Simulation summary

1. monoclinic MoWO$_{6}$ (space group Pm), freestanding sheet, layer count 1: HSE06@PBE (remark: doubtful) electron affinity χ 6.56 eV
2. SiC (space group Pmma), (100) surface, 9.0 Å film: PBEsol electron affinity χ 4.14 eV [experiment: SiC (α (hexagonal), P63mc): electron affinity = 3.3 eV]
3. trigonal Al$_{2}$InP$_{3}$ (space group P3m1), (11$\bar{2}$0) face, film thickness 7.9 Å: PBE electron affinity χ 4.20 eV
4. trigonal Al$_{2}$BAs$_{3}$ (space group P3m1), (11$\bar{2}$0) face, film thickness 5.8 Å: PBE electron affinity χ 4.37 eV
5. gamma-GaSe (space group R3m), freestanding sheet, thickness of 3 layers: r2SCAN electron affinity χ 3.91 eV [experiment: GaSe (phase not stated): electron affinity = 3.35 eV]
6. SnPb$_{6}$GeI$_{16}$, freestanding sheet: r2SCAN+D3(BJ) electron affinity χ 3.66 eV
7. monoclinic Si$_{4}$C$_{3}$Ge (space group Cm), (010) face, film thickness 8.1 Å: PBE electron affinity χ 4.22 eV
8. HfNbNO3 (space group P21), (100) surface, 14.9 Å film: PBE0@PBE electron affinity χ 3.43 eV
9. zinc blende GaP, (110) face, film thickness 5.8 Å: PBE0@PBE electron affinity χ 4.40 eV [experiment: electron affinity = 3.45 eV (single crystal, (110) face, cleaved surface, approximate preliminary value, photoemission)]
10. Cd2ZnTe3 (space group Imm2), (010) surface, 20.2 Å film: HSE06@PBE electron affinity χ 3.65 eV
11. CsTlClI (space group P4mm), (110) surface, 14.1 Å film: PBE electron affinity χ 1.99 eV
12. TiSiC2 (space group R3m), (11-20) surface, 6.3 Å film: PBEsol electron affinity χ 3.54 eV
13. CuPt-ordered GaInP$_{2}$, (11$\bar{2}$0) face, film thickness 8.0 Å: r2SCAN electron affinity χ 3.91 eV
14. orthorhombic CuTeBr (space group Fddd), freestanding sheet, thickness of 2 layers: rev-vdW-DF2 electron affinity χ 4.31 eV
15. wurtzite InP (space group P63mc), (10-10) surface, 7.2 Å film: PBEsol electron affinity χ 4.01 eV [experiment: InP (F-43m): electron affinity = 4.35 eV]
16. monoclinic ZrS$_{2}$ (space group P2$_{1}$/c), (001) face, film thickness 6.2 Å: PBE electron affinity χ 5.12 eV
17. SiO2 (space group Cc), (010) surface, 13.1 Å film: PBEsol electron affinity χ 4.93 eV [experiment: SiO2 (phase not stated): electron affinity = 0.9 eV]
18. trigonal Ga$_{2}$NAs (space group P3m1), (11$\bar{2}$0) face, film thickness 7.1 Å: PW91 electron affinity χ 4.25 eV
19. trigonal Sn$_{4}$S$_{5}$Se$_{3}$ (space group P3m1), freestanding sheet, layer count 1: PBE+D3(BJ) (remark: doubtful) electron affinity χ 5.13 eV
20. orthorhombic CdAs (space group Pbca), (010) face, film thickness 3.9 Å: PBE+D3 electron affinity χ 3.55 eV
21. monoclinic Sb$_{4}$Se$_{3}$Te$_{3}$ (space group Pm), freestanding sheet, layer count 1: PBE+D3(BJ) (remark: doubtful) electron affinity χ 4.64 eV
22. trigonal AlIn$_{2}$NSb$_{2}$ (space group P3m1), (11$\bar{2}$0) face, film thickness 6.2 Å: PBEsol electron affinity χ 4.64 eV
23. orthorhombic Ti$_{2}$ZrHfO$_{8}$ (space group Imm2), (010) face, film thickness 10.1 Å: r2SCAN electron affinity χ 5.25 eV
24. BaSeS3 (space group P21/m), (001) surface, 13.6 Å film: PBE+D3(BJ) electron affinity χ 3.61 eV